Simulation summary

Compound & Space group & System & Theory & Remark & Result \\
\hline
θ-Al$_2$O$_3$ & C2/m, monoclinic & vacant Al site (Va$_{\mathrm{Al}}$), charge state -1, total spin 1, Al site coordinated by 4 O at a mean distance of 1.77 Å, point group approx. C2h & DD-PBE0 on HSE06 geometries & - & total spin-up minus spin-down population of the Al atoms -0.02 electrons; total spin-up minus spin-down population of the O atoms 2.02 electrons \\
AlN & - & C-on-Al substitution (C$_{\mathrm{Al}}$), net charge +2, electron spin 1/2, roughly Cs local symmetry & DD-PBE0 on HSE06 geometries & - & total spin-up minus spin-down population of the Al atoms 0.01 electrons; total spin-up minus spin-down population of the C atoms 0.00 electrons; total spin-up minus spin-down population of the N atoms 0.98 electrons \\
monoclinic HfO2 & P21/c & Al on Hf's site next to a vacancy of O, charge +2, spin 1/2, on the O site with 3 Hf at a mean 2.08 Å, about C1 symmetry & PBEsol on HSE06 geometries & - & total spin-up minus spin-down population of the Al atoms -0.01 electrons; total spin-up minus spin-down population of the Hf atoms -0.01 electrons; total spin-up minus spin-down population of the O atoms 1.02 electrons \\
rutile SnO$_2$ & - & Al-on-Sn substitution (Al$_{\mathrm{Sn}}$), Q = +1, S = 1, ~C1 & r2SCAN on HSE06 geometries & - & total spin-up minus spin-down population of the Al atoms -0.01 electrons; total spin-up minus spin-down population of the O atoms 2.06 electrons; total spin-up minus spin-down population of the Sn atoms -0.04 electrons \\
anatase (TiO$_2$) & - & Al-on-Ti substitution (Al$_{\mathrm{Ti}}$), net charge 0, electron spin 1/2, roughly Cs local symmetry & DD-PBE0 on HSE06 geometries & a lower, rearranged state exists & total spin-up minus spin-down population of the Al atoms -0.01 electrons; total spin-up minus spin-down population of the O atoms 1.05 electrons; total spin-up minus spin-down population of the Ti atoms -0.04 electrons \\
Si & - & interstitial Al atom (Al$_{\mathrm{i}}$), spin-1/2 center with charge +2 and near-T$_d$ symmetry & r2SCAN on HSE06 geometries & - & total spin-up minus spin-down population of the Al atoms 0.23 electrons; total spin-up minus spin-down population of the Si atoms 0.77 electrons \\
4H-SiC & P6$_3$mc, hexagonal & O–Al complex (O$_{\mathrm{i}}$–Al$_{\mathrm{Si}}$), 4H polytype, quasi-cubic silicon site, 0 charge state, spin-1/2, approximately Cs symmetry & PBEsol on HSE06 geometries & - & total spin-up minus spin-down population of the Al atoms 0.02 electrons; total spin-up minus spin-down population of the C atoms 0.81 electrons; total spin-up minus spin-down population of the O atoms 0.08 electrons; total spin-up minus spin-down population of the Si atoms 0.09 electrons \\
diamond (C) & - & substitutional Al atom (Al$_{\mathrm{C}}$), charge state +1, S = 1, approximately C_3v symmetry & r2SCAN on HSE06 geometries & probably depends on the cell's size & total spin-up minus spin-down population of the Al atoms 0.09 electrons; total spin-up minus spin-down population of the C atoms 1.91 electrons \\
Si$_2$N$_2$O & Cmc2$_1$, orthorhombic & Al-on-Si substitution (Al$_{\mathrm{Si}}$), Q = +1, S = 1, ~C1 & DD-PBE0 on HSE06 geometries & - & total spin-up minus spin-down population of the Al atoms -0.01 electrons; total spin-up minus spin-down population of the N atoms 1.89 electrons; total spin-up minus spin-down population of the O atoms 0.13 electrons; total spin-up minus spin-down population of the Si atoms -0.01 electrons \\
ZrHfO$_4$ & Pc, monoclinic & vacancy–Al complex (Va$_{\mathrm{O}}$–Al$_{\mathrm{Zr}}$), spin-1/2 center of approximate C1 symmetry in the +2 charge state, on the O site bonded to 2 Hf and 2 Zr (mean bond length 2.19 Å), polar o-phase, Hf and Zr ordered on alternate (001) planes & HSE06 & - & total spin-up minus spin-down population of the Al atoms -0.01 electrons; total spin-up minus spin-down population of the Hf atoms -0.01 electrons; total spin-up minus spin-down population of the O atoms 1.03 electrons; total spin-up minus spin-down population of the Zr atoms -0.01 electrons \\
beta-Si$_3$N$_4$ & P6$_3$/m, hexagonal & C–Al complex (C$_{\mathrm{Si}}$–Al$_{\mathrm{Si}}$), q = 0, S = 1/2, approximately C1 symmetry & DD-PBE0 on HSE06 geometries & - & total spin-up minus spin-down population of the Al atoms 0.00 electrons; total spin-up minus spin-down population of the C atoms 0.00 electrons; total spin-up minus spin-down population of the N atoms 0.98 electrons; total spin-up minus spin-down population of the Si atoms 0.02 electrons \\
InGaZnO4 & P2/m & Al on Ga's site next to a vacancy of Zn, Ga and Zn ordered in rows, charge -1, spin 1/2, about C1 symmetry & HSE06 & this charge is never the stable one & total spin-up minus spin-down population of the Al atoms 0.00 electrons; total spin-up minus spin-down population of the Ga atoms -0.01 electrons; total spin-up minus spin-down population of the In atoms 0.00 electrons; total spin-up minus spin-down population of the O atoms 1.01 electrons; total spin-up minus spin-down population of the Zn atoms 0.01 electrons \\